Computed values

compound, symmetry, system, theory, remark, result
reaction Ir(EtCp)(cod)* → Ir(EtCp)* + cod* on Ir(100), -, "cod: 1,5-cyclooctadiene", rev-vdW-DF2, this method puts whole depositions too far uphill, ΔrE for separately adsorbed species -3.47 eV
"CoCp(CO)2 adsorbed on hydroxylated wurtzite ZnO(10-10), with 3.0 terminal OH, 3.0 bridging OH and 3.0 H2O per nm²", -, "molecular adsorption, coverage 0.75 nm⁻²", r²SCAN+rVV10, -, energy cost of deforming the surface to its adsorbed geometry 0.02 eV; adsorbate distortion energy 0.00 eV; ΔE_int of the deformed adsorbate and slab -0.64 eV; adsorption energy contribution from nonlocal vdW correlation -0.37 eV
W, "Pm-3n, #223", "P–vacancy complex, lowest-energy W site, thermal-equilibrium vacancies, p(PH3) = p(H2) = 1 bar, no compound formed", PBEsol on rescaled r²SCAN geometries, not checked against measurements, log₁₀ solubility of P (P/host atomic ratio) at 100 °C -5.8; log₁₀ solubility of P (P/host atomic ratio) at 400 °C -2.4
beryllium-doped GaP (F-43m) with a dopant concentration of 3.9×10²⁰ atoms/cm³ (1.56% of the gallium replaced), -, "neutral dopants arranged periodically, fixed undoped r2SCAN cell, without spin-orbit interaction", LAK on r²SCAN geometries, not checked against measurements, "energy shift of the top of the valence band on doping, with the cores of the host atoms lined up 0.037 eV; unfolded spectral weight of the valence band maximum 99 %; atom-projected weight of Be at the valence band edge EV 0.4 %; CBM shift upon doping, with host-core alignment 0.030 eV; retained spectral weight at the conduction band minimum (CBM) 99 %; proportion of the CBM wavefunction residing on Be 0.2 %"
MgO, Fm-3m, "interstitial Fe, charge +3, 5 unpaired electrons, no free-carrier scattering, 1e20 defects/cm³", PBEsol (partly with r²SCAN force constants) + T-matrix and Boltzmann transport, the same calculation in r2SCAN missed its lab check on dopants that give free carriers; the defect's scattering is probably a little low; leaves out scattering by the defect's spin or reorientation, lattice contribution to thermal conductivity at room temperature including boundary scattering with Lb = 20 nm 13.2 W/(m·K); lattice contribution to thermal conductivity at room temperature including boundary scattering with Lb = 100 nm 18.3 W/(m·K); lattice contribution to thermal conductivity at room temperature including boundary scattering with Lb = 1000 nm 22.7 W/(m·K)
acid hydrolysis of the Si–O bond in the SiGe cluster model SiH2(GeH3)-OH by aqueous H3O⁺, -, "3 additional explicit water molecules, 1 M etchant, associative mechanism", ωB97M-V/SMD//B3LYP-D4, "this method missed its lab check; in ωB97M-V/SMD it lies below a neighboring minimum, so is no barrier from that side; probably too high, as the hydronium must stay beside the bond", "activation free energy ΔG‡ from the isolated reactants to TS1 at 25 °C (H transfer with formation of the Si-O bond) 43.7 kJ/mol; ΔG_TS2 (Si-O breaking + H transfer, T = 25 °C, relative to the free reactants) 45.9 kJ/mol"
elementary step SiH4* → SiH3* + H* on the Si-terminated (10-12) surface of TaSi2 at a preadsorbed Si coverage of 11.8 nm⁻², -, slab area 1.53 × 10⁻¹⁴ cm² per cell, r²SCAN+rVV10//rev-vdW-DF2, the same calculation in rev-vdW-DF2 missed its lab check on clean surfaces' barriers, activation barrier relative to the adsorbed reactant 0.50 eV; transition-state energy relative to the separately adsorbed products 1.87 eV; transition-state energy relative to the gas-phase reactant 0.18 eV
"loss of one H atom from adsorbed HN(CH3)2 to the Co/Si-terminated CoSi2(110) surface, leaving N(CH3)2* and H*", -, -, rev-vdW-DF2, not checked against measurements, ΔrE for separately adsorbed species -0.24 eV
gaseous TiCl3Br, -, name: bromotrichlorotitanium, G0W0@ωB97X-D3(BJ)//ωB97X-D3(BJ), not checked against measurements, "binding energy of occupied level 7 counted down from the HOMO, degenerate levels counted once 13.6 eV; binding energy of occupied level 8 counted down from the HOMO, degenerate levels counted once 14.0 eV; binding energy of occupied level 9 counted down from the HOMO, degenerate levels counted once 24.5 eV; binding energy of occupied level 10 counted down from the HOMO, degenerate levels counted once 25.1 eV; binding energy of occupied level 11 counted down from the HOMO, degenerate levels counted once 25.6 eV"
"OH/H-terminated Ge(100)-(2×1) (one of each per dimer, all OH on the same side of the dimer row)", -, "Xe atom (no bond to the surface) of reacted XeF2 (split into Xe (with no bond to the surface) and 2 × F (on Ge)), surface coverage 0.78 nm⁻²", PBEsol ΔSCF on r²SCAN+rVV10 geometries, "its lab check passed, but had no case like this; other products may be lower", "Xe 3d5/2 core ionization energy (relative to the vacuum level of the surface with no adsorbate, calibrated using one experimental peak) 675.04 eV"
first intermediate in the aqueous cleavage of the Zr-O bond of Zr(OSiH3)2(OH)-OSiH3 (a cluster model of a silicate of Zr) by H2O2 (keeping its O-O bond), -, "3 further explicit waters, etchant at 1 mol/L, a path on which the metal first binds the new group; at this point: with the bond whole and a new group other than water on the metal", ωB97M-V/SMD//B3LYP-D4, -, Wiberg bond index of the Zr–O bond to the leaving group 0.82; IAO net charge q(Zr) of the central atom 1.72 e; IAO partial charge of the leaving oxygen atom -0.93 e
ordered Hf0.5Zr0.5O2, "Pc, #7", "Ag on the Hf site, polar orthorhombic phase, Hf and Zr in alternate (001) planes, charge -1, atom: O with 1 Ag at 2.02 Å, 1 Hf at 2.14 Å and 1 Zr at 2.17 Å, 2.0 Å from the defect", PBEsol ΔSCF on r²SCAN geometries, "such values missed their lab check; less sure, as charge may have moved towards the hole", O 1s binding energy shift with respect to the corresponding site in the pristine bulk -0.28 eV; O 1s BE shift referenced to the mean over O sites in the pristine host -0.51 eV
the reaction Mo(C6H6)2(g) → Mo(s) + C6H6(g) + 3 C2H2(g), -, -, optB88-vdW//rev-vdW-DF2, "this method missed its lab check, putting depositions too far uphill", "ΔE_rxn (electronic) 5.44 eV; free energy of reaction, ΔGr, at 200 °C and a partial pressure of 1 bar for each gas 2.65 eV; free energy of reaction, ΔGr, at 300 °C and a partial pressure of 1 bar for each gas 2.12 eV; free energy of reaction, ΔGr, at 400 °C and a partial pressure of 1 bar for each gas 1.59 eV"
reaction Ti(CH3)2Cp2* → Ti(cyclo[CCHCHCHCH])(CH3)2(Cp)* + H* on Si-terminated C54-TiSi2(111) precovered with 13.2 H per nm², -, slab area 1.82 × 10⁻¹⁴ cm² per cell, rev-vdW-DF2, "this method missed its lab check on clean surfaces' barriers; the layer has a lower arrangement that the search missed; the surface itself rearranges; counts from the reactant's rearranged layer; the top may be too high, as its layer is in a higher form than the reactant's; the search may have missed a lower arrangement of the layer; may include a further rebuilding of the surface", "transition-state energy relative to the gas-phase reactant 1.00 eV; ETS(covered) − ETS(clean), both relative to the gas phase 0.70 eV"
Pt2Si, I4/mmm, "free-standing 0.41 nm thick (112) film, 2 atomic layers, 300 K, current along [11-1]", RPBE on rescaled r²SCAN geometries, not checked against measurements, ballistic conductance per width G/W at -0.2 eV relative to the Fermi level 6.05 G₀/nm; ballistic conductance per width G/W at -0.1 eV relative to the Fermi level 5.73 G₀/nm; ballistic conductance per width G/W at +0.1 eV relative to the Fermi level 5.93 G₀/nm; ballistic conductance per width G/W at +0.2 eV relative to the Fermi level 5.77 G₀/nm
the reaction Ru(C2H5)Cp(CO)2* → Ru(C2H5)(CO)2* + (Cp)* on Ru(10-15) precovered with 8.9 NH per nm², -, 1.69 nm² cell, harmonic transition-state theory on RPBE//rev-vdW-DF2, "the barrier may be too high, as the path starts above the reactants' lowest state; only an estimate, as no saddle converged; may be too fast, as any rise to the separated fragments isn't counted; the reactant is unbound in this method, so this means little", "log10(k1/s⁻¹), forward step, T = 200 °C -4.3; log10(k1/s⁻¹), forward step, T = 300 °C -0.8; log10(k1/s⁻¹), forward step, T = 400 °C 1.7"
near-interface O vacancy in HfO2/GaN(0001), -, "4.8 Å into the amorphous HfO2 from interface 1, the Ga face, (0001), of GaN against HfO2, total charge +1, reaction: H in the O vacancy → the vacancy + H on a nearby anion", r²SCAN + harmonic transition-state theory, one path at one site in one model; a higher saddle may be missing; only H's modes are counted; no tunnelling; not checked against measurements, "hydrogen/deuterium rate ratio of the forward reaction at 125 °C 0.8; hydrogen/deuterium rate ratio of the forward reaction at 400 °C 1.0; kinetic isotope effect on the reverse rate constant, kH/kD, at 125 °C 1.8; kinetic isotope effect on the reverse rate constant, kH/kD, at 400 °C 1.6"
Zn-for-Ni substitution at the (011) twin boundary of MnP-structure NiSi, -, 1.51 solutes per nm² of boundary, DFT-r2SCAN, not checked against measurements, "most-stable-site segregation energy, bulk NiSi same-site reference, negative when bound -0.59 eV"
rhombohedral LaAlO3, -, "Sb on the Al site, spin magnetic moments of 1 and 0 μB in charge states +1 and 0, respectively", HISS, "one charge is never the lowest (negative U); such barriers missed their lab check, and real ones can be far lower", "ΔEb for electron capture, q = +1 (classical, from potential energy curves along the configuration coordinate) 0.03 eV; Marcus barrier for conduction-band electron capture by the +1 charge state 0.00 eV; classical hole capture barrier at charge 0 from the configuration coordinate diagram 2.00 eV; Marcus barrier height for hole trapping at the defect with charge 0 0.94 eV"
A-type La2O3, -, "Zr–F defect pair (Zr_{La}–F_{O}), charge -1, spin 1/2, on the O site with 6 La at a mean 2.73 Å, about C1 symmetry, nucleus: O with 4 La at 2.31 to 2.38 Å, 2.38 Å from the atom with the most spin", r²SCAN on HSE06 geometries, the cell is far too small for this state, ¹⁷O quadrupole coupling constant 0.86 MHz; N↑ − N↓ in the atom's Voronoi cell 0.067 electrons
bare Cu2O(111), -, "recoil ejection of O from the surface, kick along the outward normal to the O atom, which has 3 O-Cu bonds to the surface and lies 0.01 Å below the highest atom, 1.24 nm² cell at 0 K, one trajectory after a recoil of 7.197 eV", r²SCAN molecular dynamics, -, maximum attractive force on the departing O atom 5.07 eV/Å; displacement of O along the outward surface normal at the maximum restoring force 0.89 Å; ejection angle from the surface normal as the O clears the surface 10 deg; lateral KE of the ejected O as it comes clear 0.01 eV; kinetic energy of the substrate when O clears the surface 0.54 eV; maximum slab-atom displacement d_max as the O clears the surface 0.49 Å
"dissociation of adsorbed SiH3Cl into adsorbed SiH3 and Cl on I-covered, Si-terminated tetragonal MoSi2(112) (5.6 I nm⁻²)", -, slab area 1.24 × 10⁻¹⁴ cm² per cell, r²SCAN+rVV10//rev-vdW-DF2, "the same calculation in rev-vdW-DF2 missed its lab check on clean surfaces' barriers; the barrier may be too high, as the path starts above the reactants' lowest state; the surface itself rearranges; the layer rearranges into a higher form than its reference, and a lower one may exist; the search may have missed a lower arrangement of the layer", transition-state energy relative to the gas-phase reactant 1.35 eV
AlAs (F-43m) with Be on 3.12% of the Al sites (6.8×10²⁰ cm⁻³), -, "periodic array of neutral dopants, at the undoped r2SCAN lattice, no spin-orbit coupling", DFT-r2SCAN, not checked against measurements, number of mobile holes per impurity atom 1
monoclinic HfO2, P21/c, "Al on Hf's site next to Al on Hf's site, charge -1, spin 1/2, about C1 symmetry, nucleus: Hf with 7 O at 2.09 to 2.24 Å, 3.38 Å from the atom with the most spin", DFT-HSE06, this charge is never the stable one; the isotropic part lacks core polarization, principal component of A(¹⁷⁷Hf) with the smallest absolute value -4.20 MHz; ¹⁷⁷Hf principal hyperfine coupling constant (middle by magnitude) -4.34 MHz; ¹⁷⁷Hf HFC principal value Aii (greatest in magnitude) -4.81 MHz
GaSb (F-43m) with O on 6.25% of the Sb sites (1.1×10²¹ cm⁻³), -, "periodic array of neutral dopants, at the undoped r2SCAN+rVV10 lattice, site symmetry 3m, no spin-orbit coupling", DFT-r2SCAN, "not checked against measurements; another form is close in energy, and other methods may prefer it; its carriers are neither clearly free nor bound", energy separation of the L valley from the lowest conduction band minimum in the undoped crystal 0.195 eV; undoped-host conduction valley offset from the CBM at 0.81 along Γ→X 0.559 eV
IrO2, "P4_2/mnm, #136", "Ge on the Ir site, rich limits from the elemental reference phases or the onset of spontaneous vacancy formation, neglecting secondary compound phases", optB86b-vdW on r²SCAN geometries, not checked against measurements, "solution energy of Ge under Ir-rich conditions, relative to bulk Ge -2.13 eV; solution energy of Ge under O-rich conditions, relative to bulk Ge -4.97 eV"
amorphous phase of In-Ga-Zn-O with 3:2:1 cation stoichiometry, -, "O atom (neighbours Ga at 1.90 Å (which has 5 O), In at 2.10 Å (6 O), In at 2.15 Å (6 O)), undefected host, quenched structure no. 3, broadening width 1 eV, energies corrected to reproduce the experimental peak in ZnO", r²SCAN with half a core hole, such values missed their lab check; a learned potential made the glass, "O K-edge onset energy (σ = 0.25 Mb) 531.36 eV; E_centroid (O K-edge XAS, 528–548 eV) 538.67 eV; 1st peak energy in O K-XANES (of 2 peaks) 533.7 eV; O K-edge NEXAFS peak energy (2nd peak out of 2) 540.0 eV"
Cu, "Fm-3m, #225", Rh dissolved, DFT-r2SCAN, this method missed its lab check on differences between solutes, "equilibrium activation energy for diffusion by the vacancy mechanism, relative to its most stable site 2.41 eV"
wurtzite BeO, "P6_3mc, #186", "Ge interstitial defect, in the energetically most favorable arrangement on its migration route", DFT-PBEsol, a rival form or path lies close; not checked against measurements, relaxation volume of the defect with charge 0 24.7 Å^3
MoP, P-6m2, Bi on Mo's site, PBEsol on r²SCAN geometries, not checked against measurements, "Bi impurity formation energy, referenced to bulk Bi and bulk Mo 5.98 eV"
amorphous GaZnO_x (Ga/Zn = 1/2), -, "Zn atom (neighbours O at 1.93, 1.96 and 2.03 Å; H at 1.60 Å; nearest metal Zn at 2.91 Å; 1.6 Å from the defect) at an O vacancy holding two H (charge 0; as two H on metals; the missing O was bonded to 4 Zn; nearest metals Zn at 1.6 Å, Zn at 1.8 Å, Zn at 2.3 Å, Zn at 2.6 Å and Zn at 3.4 Å)", LAK on r²SCAN geometries, such values missed their lab check; a learned potential made the glass, ⁶⁷Zn quadrupole coupling constant (C_Q) 27.9 MHz; electric field gradient asymmetry parameter 0.16
otherwise clean GaP(110), -, "reaction AsH2* + H* → AsH* + H2(g) (elimination from an adsorbed fragment; the group's H leaves with the other site's H) at two bonded surface atoms (Ga-AsH2 and P-H), 1.25 nm² cell", r²SCAN+rVV10, "its k-points omit Γ, so the gap may be too wide", top of the slab's occupied states referenced to vacuum before the step -5.77 eV; slab ε_LUMO referenced to the vacuum level (before reaction) -3.88 eV; top of the slab's occupied states referenced to vacuum after the step once any gaseous product has left -5.65 eV